Within HSE06 ΔSCF on r2SCAN+rVV10 geometries, a C atom (in C7H9Ru; bonded to 3 H and C) of the adsorbed product of the step O-H* + Ru(EtCp)(dmpd) → O-Ru(EtCp)* + Hdmpd (dmpd = 2,4-dimethylpentadienyl) on hydroxylated (-111) surface of monoclinic HfO<sub>2</sub> with 2.3 terminal and 2.3 bridging OH groups per nm² (0.76 nm⁻² coverage) (remark: its lab check passed, but had no case like this; the product may have lower forms) is found to have a C 1s binding energy (referenced to the vacuum level of the adsorbate-free surface, calibrated to one measured line) of 289.79 eV.